* amorphous SiO2 with 4.1 OH/nm², tetrakis(dimethylamido)titanium adsorbed, 1.45 nm² periodic slab, gas held at 10 Pa: transition-state theory on rev-vdW-DF2//r²SCAN+rVV10 (remark: not checked against measurements; one patch of a glass that a learned potential made; the slab has a lower form) log₁₀ of the equilibrium fractional surface coverage of the undissociated molecule at 250 °C, reactions excluded -5.8